Computed values

compound & space group & theory & calculated Eg [eV] \\
\hline
Ba₃₁O₃₁HBr & P1 & PBE0 & 4.23 \\
MoCrO₄ & P2₁/c & r²SCAN+U & 0.00 \\